With r²SCAN, we obtain for zinc-site tungsten in ordered ZnSe0.25S0.75 [P-43m] (chemically ordered alloy) (remark: this charge state isn't settled) a tungsten Bader net charge at a total defect charge of +1 of 1.36 e and a tungsten Bader net charge at a total defect charge of -1 of 1.02 e.